{"formula": "CaIn₂Te", "sg": "P4/mmm, no. 123", "xc": "PBEsol", "computed E_g [eV]": 0.00}
{"formula": "Mo₂Ti₃Zn", "sg": "P3̄m1, no. 164", "xc": "r2SCAN", "crystal density [g/cm³]": 7.16, "decomposition energy (negative if stable) [meV/atom]": 47, "cohesive energy of the solid [eV per atom]": 4.60, "density of states at the Fermi level [per eV per atom]": 0.84}
{"formula": "IrLi₃Pd₂", "sg": "P6̄m2, no. 187", "xc": "r2SCAN", "atomic volume [Å3/atom]": 13.5}
{"formula": "niobium dioxide bromide", "sg": "Pnma, no. 62", "xc": "r²SCAN+rVV10", "atomic volume [Å3/atom]": 17.3}
{"formula": "As₂NaO₇Sc", "sg": "C2, no. 5", "xc": "r2SCAN", "electron effective mass for density of states calculations [m₀]": 0.57, "smallest principal value of the conduction-band effective mass tensor [m₀]": 0.46, "largest principal value of the conduction-band effective mass tensor [m₀]": 0.75, "energy of the next band above the CBM at the same k-point, relative to the CBM [eV]": 1.20, "m*_DOS,h [m₀]": 6.24, "hole effective mass in the lightest direction [m₀]": 3.18}
{"formula": "indium antimonate", "sg": "I4₁md, no. 109", "xc": "r²SCAN+rVV10 with independent particles and HSE06's gap, at 589 nm", "optical birefringence at λ = 589 nm (provided ħω is below the direct bandgap)": 0.065, "refractive index at 589 nm (for photon energies below the direct gap)": 2.03}
{"formula": "CNTi₂", "sg": "P4/mmm, no. 123", "xc": "r2SCAN", "crystal density [g/cm³]": 5.17, "decomposition energy (negative if stable) [meV/atom]": 6, "cohesive energy of the solid [eV per atom]": 6.94, "density of states at the Fermi level [per eV per atom]": 0.31}
{"formula": "cubic boron phosphide", "xc": "r2SCAN", "conduction-band effective mass [m₀]": 0.32, "expt.": "electron mass = 0.67 m_e (zincblende, 300 K)"}